DFT results

1. Sc2HfN (C2/m): DFT-r2SCAN volumetric mass density 6.56 g/cm^3, energy relative to competing phases 155 meV/atom, cohesive energy 5.75 eV/atom, D(E_F) 0.87 per eV per atom
2. Mo4RhB4 (C2/m): DFT-r2SCAN volumetric mass density 9.10 g/cm^3, energy relative to competing phases 22 meV/atom, cohesive energy 6.33 eV/atom, D(E_F) 0.47 per eV per atom
3. Si2BP (I-42d, tetragonal): DFT-r2SCAN volumetric mass density 2.68 g/cm^3, energy relative to competing phases 36 meV/atom, cohesive energy 4.93 eV/atom
4. Ti2BaSe5 (R3m, rhombohedral): DFT-r2SCAN volumetric mass density 5.18 g/cm^3, energy relative to competing phases 23 meV/atom, cohesive energy 4.58 eV/atom, D(E_F) 0.04 per eV per atom